| compound | symmetry | functional | calculated E_gap [eV] |
|---|---|---|---|
| ScZrAs2 | P4/mmm | r²SCAN | 0.00 |